Simulation summary

formula, space group, system, method, remark, result
orthorhombic Ge₂N₂O, Cmc2₁, "Si_Ge defect, 1 in 16", DD-r2SCANH, -, calculated width of the largest electronic gap close to EF 5.693 eV; calculated highest occupied to lowest unoccupied eigenvalue gap 5.693 eV
trigonal Ba₃FeNb₂O₉, P3̄m1, -, HSE06 hybrid DFT, -, E_f -2.85 eV atom⁻¹
MgTi4S8, R-3m, "Cl substituting for S (3-fold site), 1 in 32", DFT-LDA, doubtful: it includes the strain energy of another functional's geometry, substitutional energy -0.84 eV
SrMg2PtGa, -, "(100) film, about 9 Å thick", HISS, -, calculated energy gap 0.00 eV